DFT results

* MoAl5 (space group R-3c): PBEsol density of states within about 0.4 eV of the Fermi level 0.249 states/eV per atom
* monoclinic TaNbP₂ (space group Cm): optB88-vdW density of states within about 0.4 eV of the Fermi level 0.235 states/eV per atom
* hexagonal IrRhCu₆ (space group P6̄m2), neutral Rh_Cu center (site 1 of 2), 24-atom cell: PBEsol density of states within about 0.4 eV of the Fermi level 0.896 states/eV per atom
* orthorhombic W₂MoGe₂Si₄ (space group Fmm2): vdW-DF-cx density of states within about 0.4 eV of the Fermi level 0.163 states/eV per atom
* cubic Laves phase YAl₂, Sn_Al center, 1 in 16: revTPSS density of states within about 0.4 eV of the Fermi level 0.469 states/eV per atom
* Rb2PdAgF6 (space group I4/mmm), neutral Rb vacancy, 30-atom cell: rev-vdW-DF2 density of states within about 0.4 eV of the Fermi level 0.244 states/eV per atom
* cubic CoAl₃ (space group Pm3̄m): LDA density of states within about 0.4 eV of the Fermi level 0.406 states/eV per atom
* trigonal Cd₃S₂Se (space group P3̄m1), N_S center, 1 in 8: PBEsol density of states within about 0.4 eV of the Fermi level 0.342 states/eV per atom
* 1T-PtSe₂: LDA density of states within about 0.4 eV of the Fermi level 0.267 states/eV per atom
* trigonal CSi₃ (space group P3m1), neutral V_Si center (next to 1 C), 36-atom cell: PBEsol density of states within about 0.4 eV of the Fermi level 0.162 states/eV per atom
* cubic Cu₃Sn₄O₁₂ (space group Im3̄), Ge_Sn center, 25% Ge: r2SCAN density of states within about 0.4 eV of the Fermi level 0.229 states/eV per atom, spin polarisation near the Fermi level 88.39 %, net spin moment of the cell 1 μB, largest spin moment on one atom 0.227 μB
* monoclinic TaWSi₄ (space group C2/m), neutral V_W center, 36-atom cell: PBEsol density of states within about 0.4 eV of the Fermi level 0.289 states/eV per atom
* monoclinic SrPd₂As₂ (space group P2/m): r2SCAN density of states within about 0.4 eV of the Fermi level 0.347 states/eV per atom
* trigonal Mo₇RuN₈ (space group P3̄m1): rSCAN density of states within about 0.4 eV of the Fermi level 0.480 states/eV per atom
* monoclinic Fe₃NiAu₄ (space group P2/m): PBEsol density of states within about 0.4 eV of the Fermi level 0.859 states/eV per atom, spin polarisation near the Fermi level -60.80 %, largest spin moment on one atom 2.889 μB
* orthorhombic Si₄CGe₃ (space group Amm2), neutral V_C center, 32-atom cell: PBE density of states within about 0.4 eV of the Fermi level 0.245 states/eV per atom
* triclinic ReSb₄ (space group P1̄): PBEsol density of states within about 0.4 eV of the Fermi level 0.395 states/eV per atom
* dyscrasite (Ag₃Sb) (space group Pmm2): revTPSS density of states within about 0.4 eV of the Fermi level 0.286 states/eV per atom
* Si2GeC (space group P-4m2), neutral H interstitial, 32-atom cell: LDA density of states within about 0.4 eV of the Fermi level 0.207 states/eV per atom
* tetragonal BaCd₁₁ (space group I4₁/amd), In_Cd center (site 2 of 3), 1 in 22: PBEsol density of states within about 0.4 eV of the Fermi level 0.307 states/eV per atom
* tetragonal MoSiC₂ (space group P4̄m2): r2SCAN density of states within about 0.4 eV of the Fermi level 0.642 states/eV per atom
* tetragonal Ba₂FeNbO₆ (space group P4/mmm), Ca_Ba center, 1 in 6: PBEsol (remark: not the ground state) density of states within about 0.4 eV of the Fermi level 0.235 states/eV per atom, spin polarisation near the Fermi level -36.99 %, net spin moment of the cell 11.44 μB, largest spin moment on one atom 3.062 μB
* orthorhombic Co₃NiSi₈ (space group Pmmm), neutral Siᵢ center, 24-atom cell: RPBE density of states within about 0.4 eV of the Fermi level 0.196 states/eV per atom
* triclinic SnSi₅C₄Ge₂ (space group P1), neutral V_Ge center (next to 4 Si), 24-atom cell: rev-vdW-DF2 density of states within about 0.4 eV of the Fermi level 0.135 states/eV per atom
* orthorhombic TaW₂ (space group Fmmm), neutral Hᵢ center, 36-atom cell: PBE density of states within about 0.4 eV of the Fermi level 0.458 states/eV per atom
* tetragonal NbV₅Sn₂ (space group P4̄m2): AM05 (remark: doubtful) density of states within about 0.4 eV of the Fermi level 1.131 states/eV per atom
* AgCuNiSn (space group Pm), In substituting for Ag (next to 2 Ag, 2 Cu, 4 Ni and 4 Sn), 25% In: r2SCAN density of states within about 0.4 eV of the Fermi level 0.396 states/eV per atom
* Y2Th6P15Cl (space group Cm): r2SCAN (remark: doubtful: the average over energy may be far from the value at the Fermi level itself, and can even change the other way) density of states within about 0.4 eV of the Fermi level 0.147 states/eV per atom
* tetragonal TiRuO₄ (space group P4̄2₁m), neutral V_Ru center, 24-atom cell: PBEsol (remark: doubtful: the average over energy may be far from the value at the Fermi level itself, and can even change the other way) density of states within about 0.4 eV of the Fermi level 0.509 states/eV per atom
* orthorhombic TaNb₃P₄ (space group Pmm2): PBEsol density of states within about 0.4 eV of the Fermi level 0.317 states/eV per atom
* trigonal Sn₂S₂SeTe (space group P3m1): r2SCAN+D3(BJ) density of states within about 0.4 eV of the Fermi level 0.205 states/eV per atom
* full-Heusler Co₂MnSi, Hg_Si center, 1 in 8: PBEsol density of states within about 0.4 eV of the Fermi level 0.423 states/eV per atom, net spin moment of the cell 38 μB, largest spin moment on one atom 2.879 μB